Simulation summary

According to r2SCAN, hexagonal iridium antimonide IrSb (P6$_3$/mmc, no. 194) (+1.2% uniaxial strain along [1-100]) (remark: without LO-TO splitting) has a highest optical phonon frequency at Γ of 182 cm-1.
At the HSE06 level, tetragonal Nb-Ru-Pt-Al compound NbRuPtAl (I$\bar{4}$m2, no. 119) (remark: without LO-TO splitting) shows a highest optical phonon frequency at Γ of 324 cm-1.